Computed values

| Compound | Symmetry | Method | Result |
|---|---|---|---|
| Ti₄Fe₂Ga₅ | P2/m | DFT-r2SCAN | NN Ti–Fe separation 2.41 Å; NN Fe–Ga separation 2.51 Å; nearest-neighbour spacing d(Ga–Ga) 2.63 Å |
| La₂ScGa₂ | C2/m | DFT-r2SCAN | nearest-neighbour spacing d(Ga–Ga) 2.59 Å; NN Sc–Ga separation 2.79 Å; NN La–Ga separation 3.25 Å |
| Ce2NdY3N6 | C2/m | DFT-r2SCAN | NN Y–N separation 2.44 Å; NN Ce–N separation 2.50 Å; NN Nd–N separation 2.55 Å |
| Ba₂ScNpS₆ | P2₁/c | r²SCAN+rVV10 | NN Sc–S separation 2.55 Å; NN Np–S separation 2.59 Å; NN Ba–S separation 3.16 Å |
| NaNbOBr₄ | C2 | r²SCAN+rVV10 | NN Nb–O separation 1.77 Å; NN Nb–Br separation 2.55 Å; NN Na–Br separation 3.13 Å |
| Fe₅Si | C2/m | DFT-r2SCAN | nearest-neighbour spacing d(Fe–Fe) 2.43 Å; NN Fe–Si separation 2.47 Å |
| CoPa₂MoO₈ | I4̄ | r²SCAN+U | NN Mo–O separation 1.98 Å; NN Co–O separation 2.06 Å; NN Pa–O separation 2.25 Å |
| monoclinic Ba₂BiTaO₆ | - | DFT-r2SCAN | NN Ta–O separation 2.00 Å; NN Bi–O separation 2.34 Å; NN Ba–O separation 2.70 Å |
| Tl₄HfTe₄ | R3̄ | r²SCAN+rVV10 | NN Hf–Te separation 2.84 Å; NN Tl–Te separation 3.22 Å |
| K₂HfWO₆ | Fm3̄m | DFT-r2SCAN | NN W–O separation 1.93 Å; NN Hf–O separation 2.09 Å; NN K–O separation 2.84 Å |
| Li₂PuAt₆ | P3̄1m | r²SCAN+rVV10 | NN Li–At separation 3.08 Å; NN Pu–At separation 3.10 Å |
| Sr₂Cu(BO₃)₂ | C2/m | r²SCAN+U | NN B–O separation 1.35 Å; NN Cu–O separation 1.95 Å; NN Sr–O separation 2.52 Å |
| Sc₃VRu₄ | R3̄m | DFT-r2SCAN | NN V–Ru separation 2.59 Å; NN Sc–Ru separation 2.60 Å |
| C₁₅H₁₀BF₂N₃O₂ | P1̄ | r²SCAN+rVV10 | NN C–H separation 1.08 Å; NN O–N separation 1.23 Å; NN C–N separation 1.34 Å; nearest-neighbour spacing d(C–C) 1.38 Å; NN B–F separation 1.39 Å |
| CrPa(PO₄)₂ | C2/m | r²SCAN+U | NN P–O separation 1.51 Å; NN Cr–O separation 2.06 Å; NN Pa–O separation 2.23 Å |
| Rb₂CuFeCl₆ | Fm3̄m | r²SCAN+U | NN Fe–Cl separation 2.43 Å; NN Cu–Cl separation 2.50 Å; NN Rb–Cl separation 3.49 Å |